| compound | symmetry | case | method | remark | ΔEf [eV] |
|---|---|---|---|---|---|
| In4GaAlSb6 | P3m1 | neutral In vacancy (site 1 of 4), 36-atom cell, from the pure elements | DFT-LDA | doubtful: it includes the strain energy of another functional's geometry | 2.51 |
| InGaAl4Sb6 | Pm | neutral Al-on-In antisite, 48-atom cell, from the pure elements | PET-OMat-S+D3(BJ) (machine-learned potential) | - | -0.14 |